Relaxed structures from a DFT study of atomic Cl adsorbed on Si-terminated TaSi2(10-12) precovered with 7.9 CH3 per nm²

They can include metastable forms and reference structures, such as a clean host or a free molecule. Learned potentials proposed many of the starting structures, and made any amorphous part.

A slab (C12ClH36Si60Ta27), relaxed in rev-vdW-DF2 with the first 45 atoms held:
136
Lattice="14.3049 0 0 -4.6427 10.6756 0 0 0 25" pbc="T T F"
Si 10.787 1.638 6
Si 6.519 2.264 6.038
Si -0.298 5.197 6
Si 9.74 5.822 6.038
Si 2.923 8.755 6
Si -1.344 9.381 6.038
Si 13.721 0.529 6.488
Si 2.636 4.087 6.488
Si 5.857 7.646 6.488
Ta 8.317 0.564 6.88
Si 4.068 1.101 6.86
Ta 11.538 4.123 6.88
Si 7.289 4.66 6.86
Ta 0.454 7.681 6.88
Si 10.509 8.218 6.86
Ta 0.257 3.004 7.31
Ta 3.478 6.563 7.31
Ta 6.698 10.121 7.31
Ta 1.67 0.107 7.74
Ta 4.891 3.665 7.74
Ta 8.112 7.224 7.74
Si 9.069 3.049 7.759
Si -2.015 6.607 7.759
Si 1.205 10.166 7.759
Si 12.182 1.921 8.132
Si 1.098 5.48 8.132
Si 4.319 9.038 8.132
Si 6.761 2.045 8.581
Si 2.493 2.671 8.62
Si 9.981 5.604 8.581
Si 5.714 6.229 8.62
Si -1.103 9.162 8.581
Si 8.935 9.788 8.62
Si 9.695 0.936 9.069
Si -1.389 4.494 9.069
Si 1.831 8.053 9.069
Si 0.042 1.508 9.442
Si 3.263 5.067 9.442
Si 6.483 8.625 9.442
Ta 4.291 0.971 9.461
Ta 7.512 4.53 9.461
Ta 10.733 8.088 9.461
Ta 10.536 3.411 9.891
Ta -0.548 6.97 9.891
Ta 2.672 10.528 9.891
Ta 11.954 0.509 10.277
Si 5.015 3.447 10.29
Si 8.281 7.02 10.301
Ta 4.098 7.657 10.275
Si -2.78 10.58 10.34
Ta 0.886 4.079 10.406
Si 8.169 2.312 10.657
Si 11.389 5.883 10.66
Si 0.318 9.415 10.724
Si 1.719 6.69 11.113
Si 4.913 10.218 11.12
Si 5.942 6.056 11.238
Si 9.122 9.551 11.218
Si 12.78 3.078 11.276
Si 2.633 2.488 11.485
Si 5.582 1.385 11.811
Si 8.846 4.937 11.782
Ta 3.578 5.039 11.943
Si -2.157 8.468 11.873
Ta 6.717 8.569 11.942
Ta 0.216 1.333 11.97
Si 10.313 1.929 12.141
Si -0.79 5.506 12.113
Si 2.546 9.003 12.175
Ta 6.532 3.799 12.276
Ta 9.789 7.311 12.352
Ta 3.277 0.198 12.53
Ta 7.906 0.854 12.741
Ta 11.095 4.465 12.746
Si 4.467 7.582 12.831
Si 11.983 0.361 12.911
Ta 0.208 7.907 12.931
Si 1.285 4.879 13.208
Si 7.393 6.39 13.229
Si -3.796 9.843 13.167
Si 4.258 2.937 13.333
Si 1.018 10.311 13.528
Si 8.778 3.143 13.603
Si -2.235 6.694 13.71
Si 5.174 9.978 13.735
Si 2.5 6.874 13.919
H -1.61 4.067 14.192
Si 13.485 1.685 14.299
H 9.499 7.715 14.434
H 11.293 2.874 14.489
C 9.755 8.817 14.596
C 12.327 3.165 14.746
H 7.557 0.948 14.859
H 1.24 3.036 14.915
H 8.789 9.256 14.884
Cl 2.813 0.166 14.995
C 6.601 0.341 15.028
C 1.079 4.124 14.959
C 6.916 6.045 15.06
C 4.365 3.016 15.241
H 6.511 5.041 15.246
C 0.205 8.021 15.245
H 0.113 4.341 15.43
H 6.149 6.777 15.351
H 10.445 8.799 15.449
H 5.43 2.988 15.525
C 9.04 3.539 15.472
H 3.98 3.999 15.542
H -0.649 8.652 15.531
H 5.958 1.015 15.605
H 1.863 4.542 15.603
C -2.43 6.588 15.625
C 5.502 9.748 15.612
H 9.53 4.501 15.683
H 7.795 6.186 15.708
H 0.079 7.037 15.721
H 1.087 8.471 15.721
H 2.285 10.184 15.667
H 3.825 2.227 15.779
H 12.327 3.46 15.807
C 3.029 6.78 15.754
H 6.296 9.014 15.817
H 9.65 2.737 15.915
H 3.896 6.113 15.861
H 10.858 6.242 15.86
H 10.462 0.048 16.017
H 8.062 3.536 15.976
H -1.715 5.855 16.026
H 0.277 0.256 16.12
C 13.768 0.984 16.053
H -2.247 7.538 16.144
H 3.342 7.782 16.083
H 4.594 9.446 16.154
H 2.226 6.449 16.424
H 12.848 0.546 16.472
H -0.263 1.842 16.689

A slab (C12ClH36Si60Ta27), relaxed in rev-vdW-DF2 with the first 45 atoms held:
136
Lattice="14.3049 0 0 -4.6427 10.6756 0 0 0 25" pbc="T T F"
Si 10.787 1.638 6
Si 6.519 2.264 6.038
Si -0.298 5.197 6
Si 9.74 5.822 6.038
Si 2.923 8.755 6
Si -1.344 9.381 6.038
Si 13.721 0.529 6.488
Si 2.636 4.087 6.488
Si 5.857 7.646 6.488
Ta 8.317 0.564 6.88
Si 4.068 1.101 6.86
Ta 11.538 4.123 6.88
Si 7.289 4.66 6.86
Ta 0.454 7.681 6.88
Si 10.509 8.218 6.86
Ta 0.257 3.004 7.31
Ta 3.478 6.563 7.31
Ta 6.698 10.121 7.31
Ta 1.67 0.107 7.74
Ta 4.891 3.665 7.74
Ta 8.112 7.224 7.74
Si 9.069 3.049 7.759
Si -2.015 6.607 7.759
Si 1.205 10.166 7.759
Si 12.182 1.921 8.132
Si 1.098 5.48 8.132
Si 4.319 9.038 8.132
Si 6.761 2.045 8.581
Si 2.493 2.671 8.62
Si 9.981 5.604 8.581
Si 5.714 6.229 8.62
Si -1.103 9.162 8.581
Si 8.935 9.788 8.62
Si 9.695 0.936 9.069
Si -1.389 4.494 9.069
Si 1.831 8.053 9.069
Si 0.042 1.508 9.442
Si 3.263 5.067 9.442
Si 6.483 8.625 9.442
Ta 4.291 0.971 9.461
Ta 7.512 4.53 9.461
Ta 10.733 8.088 9.461
Ta 10.536 3.411 9.891
Ta -0.548 6.97 9.891
Ta 2.672 10.528 9.891
Ta 11.955 0.509 10.278
Si 5.022 3.453 10.321
Si 8.278 7.005 10.301
Ta 4.096 7.653 10.272
Si -2.779 10.582 10.34
Ta 0.888 4.083 10.404
Si 8.158 2.319 10.663
Si 11.389 5.888 10.661
Si 0.318 9.419 10.722
Si 1.71 6.698 11.115
Si 4.92 10.215 11.115
Si 5.935 6.03 11.211
Si 9.116 9.544 11.226
Si 12.788 3.08 11.276
Si 2.638 2.493 11.494
Si 5.587 1.4 11.816
Si 8.855 4.924 11.757
Ta 3.546 5.042 11.937
Si -2.162 8.466 11.873
Ta 0.219 1.33 11.967
Ta 6.705 8.55 11.952
Si 10.323 1.911 12.124
Si -0.797 5.515 12.108
Si 2.546 8.999 12.177
Ta 6.549 3.81 12.354
Ta 9.789 7.304 12.363
Ta 3.281 0.196 12.531
Ta 7.914 0.846 12.735
Ta 11.101 4.464 12.742
Si 4.46 7.562 12.822
Si 11.99 0.345 12.915
Ta 0.202 7.917 12.931
Si 1.267 4.959 13.225
Si 7.405 6.367 13.165
Si -3.792 9.844 13.168
Si 4.229 2.966 13.364
Si 1.023 10.32 13.526
Si 8.84 3.103 13.618
Si -2.236 6.691 13.713
Si 5.168 9.95 13.729
Si 2.501 6.918 13.943
H -1.586 4.058 14.177
Si 13.494 1.679 14.299
H 9.5 7.723 14.447
H 11.309 2.877 14.469
H 6.359 4.334 14.522
C 9.762 8.825 14.6
C 12.341 3.164 14.735
C 6.69 5.411 14.663
H 7.623 0.891 14.841
H 8.797 9.266 14.887
Cl 2.84 0.161 14.992
C 6.631 0.342 15.014
H 0.953 3.182 14.974
C 0.959 4.282 14.991
H 5.781 5.928 15.003
C 0.179 8.034 15.246
C 4.056 3.006 15.266
H 0.03 4.655 15.437
C 9.073 3.355 15.52
H 7.425 5.365 15.478
H -0.687 8.654 15.519
H 10.453 8.809 15.452
H 6.031 1.059 15.584
H 3.058 2.699 15.593
H 4.238 4.044 15.582
H 1.794 4.592 15.63
C -2.447 6.571 15.627
C 5.487 9.672 15.602
H 0.059 7.052 15.725
H 1.048 8.5 15.731
H 2.275 10.181 15.667
H 4.779 2.36 15.78
H 12.336 3.462 15.795
H 9.5 4.325 15.817
H 10.841 6.213 15.843
C 3.012 6.824 15.783
H 6.107 8.781 15.787
H 9.736 2.561 15.896
H 3.818 6.09 15.915
H 8.097 3.235 16.015
H -1.732 5.843 16.037
H 6.02 10.555 15.992
H 0.306 0.271 16.121
C 13.786 0.987 16.055
H 3.4 7.803 16.1
H -2.281 7.52 16.153
H 4.549 9.577 16.168
H 2.178 6.562 16.446
H 12.875 0.536 16.48
H -0.256 1.85 16.69

A slab (C12ClH36Si60Ta27), relaxed in rev-vdW-DF2 with the first 45 atoms held:
136
Lattice="14.3049 0 0 -4.6427 10.6756 0 0 0 25" pbc="T T F"
Si 10.787 1.638 6
Si 6.519 2.264 6.038
Si -0.298 5.197 6
Si 9.74 5.822 6.038
Si 2.923 8.755 6
Si -1.344 9.381 6.038
Si 13.721 0.529 6.488
Si 2.636 4.087 6.488
Si 5.857 7.646 6.488
Ta 8.317 0.564 6.88
Si 4.068 1.101 6.86
Ta 11.538 4.123 6.88
Si 7.289 4.66 6.86
Ta 0.454 7.681 6.88
Si 10.509 8.218 6.86
Ta 0.257 3.004 7.31
Ta 3.478 6.563 7.31
Ta 6.698 10.121 7.31
Ta 1.67 0.107 7.74
Ta 4.891 3.665 7.74
Ta 8.112 7.224 7.74
Si 9.069 3.049 7.759
Si -2.015 6.607 7.759
Si 1.205 10.166 7.759
Si 12.182 1.921 8.132
Si 1.098 5.48 8.132
Si 4.319 9.038 8.132
Si 6.761 2.045 8.581
Si 2.493 2.671 8.62
Si 9.981 5.604 8.581
Si 5.714 6.229 8.62
Si -1.103 9.162 8.581
Si 8.935 9.788 8.62
Si 9.695 0.936 9.069
Si -1.389 4.494 9.069
Si 1.831 8.053 9.069
Si 0.042 1.508 9.442
Si 3.263 5.067 9.442
Si 6.483 8.625 9.442
Ta 4.291 0.971 9.461
Ta 7.512 4.53 9.461
Ta 10.733 8.088 9.461
Ta 10.536 3.411 9.891
Ta -0.548 6.97 9.891
Ta 2.672 10.528 9.891
Ta 11.962 0.509 10.299
Si 5.054 3.479 10.338
Ta 0.87 4.091 10.262
Si 8.262 6.995 10.318
Ta 4.093 7.621 10.317
Si -2.805 10.546 10.314
Si 8.174 2.339 10.675
Si 11.389 5.878 10.656
Si 0.295 9.427 10.688
Si 4.927 10.231 11.124
Si 2.688 2.452 11.186
Si 1.693 6.68 11.202
Si 9.146 9.573 11.244
Si 12.771 3.056 11.264
Si 5.911 6.009 11.361
Si 5.661 1.391 11.731
Si -2.167 8.484 11.816
Si 8.797 4.939 11.864
Ta 6.745 8.583 11.944
Ta 0.28 1.373 11.965
Ta 3.428 4.967 12.003
Si 10.346 1.934 12.118
Si -0.75 5.466 12.15
Si 2.472 8.994 12.127
Ta 9.802 7.338 12.342
Ta 3.328 0.251 12.374
Ta 6.499 3.743 12.524
Ta 7.949 0.85 12.735
Ta 11.11 4.475 12.729
Si 1.065 3.687 12.796
Si 4.457 7.795 12.892
Ta 0.104 8.011 12.896
Si 12.011 0.384 12.975
Si 4.082 2.752 13.156
Si -3.665 9.896 13.169
Si 7.473 6.483 13.35
Si 1.015 10.364 13.487
Si 8.883 3.11 13.652
Si -2.255 6.694 13.673
Si 1.233 5.728 13.771
Si 5.243 9.998 13.787
H 3.859 5.475 14.097
Si 13.55 1.709 14.303
H 11.511 3.091 14.328
C 4.065 6.573 14.29
H 9.605 7.824 14.444
H 3.072 0.689 14.517
H -1.279 4.165 14.478
C 9.889 8.911 14.622
C 3.376 1.78 14.657
H 7.593 0.943 14.828
C 12.517 3.243 14.8
C 6.102 3.777 14.82
H 4.959 6.532 14.927
H 3.228 6.956 14.891
H 8.938 9.382 14.912
C 6.666 0.293 14.991
H 2.446 2.259 14.996
H 5.193 4.308 15.144
H 6.006 2.755 15.212
C 7.514 6.525 15.273
H 6.924 4.223 15.385
Cl 0.257 8.31 15.381
H 4.103 1.742 15.48
C 9.282 3.206 15.536
H -3.738 8.853 15.483
H 2.375 10.081 15.532
C 1.398 5.312 15.641
H 8.336 5.893 15.643
C -2.334 6.627 15.595
H 7.725 7.562 15.568
H 6.061 0.908 15.67
C 5.455 9.705 15.675
H 9.994 2.396 15.752
H 2.154 4.519 15.758
H 6.6 6.206 15.786
H 12.31 3.332 15.878
H 9.73 4.152 15.874
H 11 6.211 15.907
H 6.43 9.26 15.918
H 0.701 0.426 15.98
C -0.129 1.141 16.01
H 0.436 4.929 16.014
H -1.532 5.976 15.968
H 8.371 3.023 16.124
H -2.183 7.607 16.064
H 4.668 9.036 16.059
H 5.365 10.665 16.208
H 1.671 6.18 16.256
H 0.227 2.049 16.526
H 13.362 0.718 16.621

A slab (C12ClH36Si60Ta27), relaxed in rev-vdW-DF2 with the first 45 atoms held:
136
Lattice="14.3049 0 0 -4.6427 10.6756 0 0 0 25" pbc="T T F"
Si 10.787 1.638 6
Si 6.519 2.264 6.038
Si -0.298 5.197 6
Si 9.74 5.822 6.038
Si 2.923 8.755 6
Si -1.344 9.381 6.038
Si 13.721 0.529 6.488
Si 2.636 4.087 6.488
Si 5.857 7.646 6.488
Ta 8.317 0.564 6.88
Si 4.068 1.101 6.86
Ta 11.538 4.123 6.88
Si 7.289 4.66 6.86
Ta 0.454 7.681 6.88
Si 10.509 8.218 6.86
Ta 0.257 3.004 7.31
Ta 3.478 6.563 7.31
Ta 6.698 10.121 7.31
Ta 1.67 0.107 7.74
Ta 4.891 3.665 7.74
Ta 8.112 7.224 7.74
Si 9.069 3.049 7.759
Si -2.015 6.607 7.759
Si 1.205 10.166 7.759
Si 12.182 1.921 8.132
Si 1.098 5.48 8.132
Si 4.319 9.038 8.132
Si 6.761 2.045 8.581
Si 2.493 2.671 8.62
Si 9.981 5.604 8.581
Si 5.714 6.229 8.62
Si -1.103 9.162 8.581
Si 8.935 9.788 8.62
Si 9.695 0.936 9.069
Si -1.389 4.494 9.069
Si 1.831 8.053 9.069
Si 0.042 1.508 9.442
Si 3.263 5.067 9.442
Si 6.483 8.625 9.442
Ta 4.291 0.971 9.461
Ta 7.512 4.53 9.461
Ta 10.733 8.088 9.461
Ta 10.536 3.411 9.891
Ta -0.548 6.97 9.891
Ta 2.672 10.528 9.891
Ta 4.073 7.628 10.248
Si 5.05 3.468 10.293
Ta 0.878 4.09 10.319
Si 8.31 7.037 10.332
Si -2.828 10.546 10.303
Ta 11.974 0.518 10.355
Si 8.176 2.327 10.665
Si 11.412 5.896 10.684
Si 0.327 9.415 10.683
Si 1.685 6.666 11.148
Si 4.909 10.214 11.121
Si 12.786 3.067 11.25
Si 5.891 6.01 11.186
Si 2.694 2.497 11.276
Si 9.096 9.576 11.469
Si 5.679 1.408 11.709
Si 8.858 4.931 11.772
Ta 3.501 4.995 11.941
Si -2.225 8.48 11.881
Ta 0.342 1.408 11.967
Ta 6.637 8.518 11.955
Si 10.35 1.874 12.178
Si -0.719 5.537 12.168
Si 2.517 9.016 12.207
Ta 3.349 0.258 12.288
Ta 6.539 3.806 12.338
Ta 9.764 7.277 12.507
Ta 7.93 0.861 12.742
Ta 11.134 4.463 12.734
Si 4.302 7.427 12.815
Si 1.158 4.157 12.943
Ta 0.132 8.044 12.91
Si 11.966 0.151 13.134
Si 4.197 2.815 13.234
Si 7.263 6.346 13.16
Si -3.564 9.999 13.327
Si 0.968 10.42 13.513
Si 8.868 3.141 13.597
Si -2.165 6.698 13.741
Si 4.926 9.689 13.69
Si 2.118 6.447 13.751
H 11.773 2.67 14.241
Si -0.028 2.545 14.283
H -1.728 4.348 14.349
H 6.292 4.225 14.466
C 6.556 5.321 14.621
C 12.561 3.29 14.708
H 7.641 0.935 14.818
C 12.228 0.194 15.045
C 6.577 0.532 14.974
H 5.612 5.777 14.953
Cl 9.174 7.348 14.958
C 3.904 2.641 15.127
C 0.247 8.232 15.231
C -3.256 9.844 15.198
H 7.657 9.814 15.348
H 13.132 0.703 15.386
H 6.043 1.377 15.419
H 3 3.204 15.382
H 7.288 5.314 15.437
H 11.358 0.645 15.544
H 3.788 1.607 15.478
C 9.164 3.464 15.472
H -2.939 8.839 15.485
H -2.457 10.557 15.457
C 2.502 6.061 15.588
C -2.145 6.369 15.642
H 1.188 8.645 15.622
H -0.565 8.888 15.589
C 4.874 9.239 15.562
H 4.743 3.104 15.672
H 9.472 4.495 15.705
H 3.389 5.416 15.658
H 0.128 7.266 15.735
H 2.095 10.43 15.733
H 9.945 2.775 15.828
H 12.34 3.359 15.784
H 5.682 8.539 15.826
H 3.911 8.755 15.783
H -4.15 10.095 15.784
H -1.247 5.782 15.886
H 11.267 5.8 15.931
H 8.24 3.247 16.031
H 1.593 1.81 16.146
C 0.668 2.384 16.056
H 1.654 5.546 16.065
H 2.692 6.983 16.156
H -2.113 7.283 16.247
H 4.957 10.133 16.199
H 0.84 3.392 16.468
H -0.092 1.905 16.693

A slab (C12H36Si60Ta27), relaxed in rev-vdW-DF2 with the first 45 atoms held:
135
Lattice="14.3049 0 0 -4.6427 10.6756 0 0 0 25" pbc="T T F"
Si 10.787 1.638 6
Si 6.519 2.264 6.038
Si -0.298 5.197 6
Si 9.74 5.822 6.038
Si 2.923 8.755 6
Si -1.344 9.381 6.038
Si 13.721 0.529 6.488
Si 2.636 4.087 6.488
Si 5.857 7.646 6.488
Ta 8.317 0.564 6.88
Si 4.068 1.101 6.86
Ta 11.538 4.123 6.88
Si 7.289 4.66 6.86
Ta 0.454 7.681 6.88
Si 10.509 8.218 6.86
Ta 0.257 3.004 7.31
Ta 3.478 6.563 7.31
Ta 6.698 10.121 7.31
Ta 1.67 0.107 7.74
Ta 4.891 3.665 7.74
Ta 8.112 7.224 7.74
Si 9.069 3.049 7.759
Si -2.015 6.607 7.759
Si 1.205 10.166 7.759
Si 12.182 1.921 8.132
Si 1.098 5.48 8.132
Si 4.319 9.038 8.132
Si 6.761 2.045 8.581
Si 2.493 2.671 8.62
Si 9.981 5.604 8.581
Si 5.714 6.229 8.62
Si -1.103 9.162 8.581
Si 8.935 9.788 8.62
Si 9.695 0.936 9.069
Si -1.389 4.494 9.069
Si 1.831 8.053 9.069
Si 0.042 1.508 9.442
Si 3.263 5.067 9.442
Si 6.483 8.625 9.442
Ta 4.291 0.971 9.461
Ta 7.512 4.53 9.461
Ta 10.733 8.088 9.461
Ta 10.536 3.411 9.891
Ta -0.548 6.97 9.891
Ta 2.672 10.528 9.891
Ta 11.963 0.51 10.29
Si 5.03 3.47 10.316
Si 8.281 7.009 10.307
Ta 4.096 7.655 10.276
Si -2.808 10.553 10.305
Ta 0.881 4.091 10.396
Si 8.167 2.326 10.668
Si 11.389 5.887 10.662
Si 0.328 9.416 10.713
Si 1.706 6.701 11.126
Si 4.921 10.214 11.118
Si 5.932 6.03 11.224
Si 12.799 3.075 11.28
Si 9.136 9.566 11.271
Si 2.655 2.51 11.392
Si 5.635 1.408 11.748
Si 8.847 4.927 11.767
Si -2.152 8.456 11.842
Ta 0.276 1.347 11.973
Ta 3.533 5.04 11.954
Ta 6.71 8.553 11.961
Si 10.331 1.912 12.128
Si -0.794 5.527 12.116
Si 2.536 9.012 12.199
Ta 3.315 0.218 12.341
Ta 6.532 3.807 12.374
Ta 9.796 7.313 12.373
Ta 7.919 0.848 12.74
Ta 11.101 4.464 12.74
Si 4.452 7.563 12.825
Si 11.997 0.33 12.932
Ta 0.186 7.948 12.947
Si 1.254 4.969 13.239
Si 7.402 6.37 13.184
Si -3.673 9.856 13.178
Si 4.171 2.88 13.285
Si 0.975 10.38 13.515
Si 8.839 3.115 13.618
Si -2.236 6.692 13.715
Si 5.147 9.927 13.733
Si 2.494 6.927 13.949
H -1.58 4.065 14.21
Si 13.484 1.686 14.286
H 11.305 2.896 14.482
H 6.301 4.331 14.525
H 9.531 7.757 14.455
C 9.851 8.843 14.615
C 6.661 5.403 14.671
H 7.666 0.856 14.818
C 12.342 3.164 14.752
H 8.908 9.328 14.902
C 6.595 0.471 14.981
C 0.916 4.375 15.033
H 5.759 5.932 15.012
H 2.537 2.314 15.095
C 3.633 2.368 15.061
H 0.689 3.303 15.06
C 0.124 8.149 15.268
H 6.081 1.321 15.445
H 4.017 1.39 15.383
C 9.062 3.347 15.525
H 0.096 4.934 15.501
H 7.392 5.335 15.487
H -3.78 8.779 15.478
H -0.743 8.775 15.537
H 1.825 4.526 15.627
C -2.44 6.537 15.631
C 5.457 9.663 15.611
H 1 8.621 15.736
H 2.114 10.355 15.729
H 3.966 3.13 15.787
H 12.34 3.443 15.816
H 9.479 4.317 15.833
H 10.842 6.188 15.841
C 2.991 6.786 15.79
H 0.004 7.181 15.775
H 6.055 8.76 15.808
H 9.73 2.554 15.895
H 3.687 5.942 15.915
H 0.504 0.39 16.05
C -0.407 1.001 16.029
H 8.085 3.212 16.015
H -1.739 5.788 16.025
H 6.008 10.537 15.995
H 3.513 7.7 16.107
H -2.261 7.468 16.183
H 4.512 9.596 16.172
H 13.071 0.414 16.461
H 2.128 6.637 16.452
H -0.244 1.867 16.691
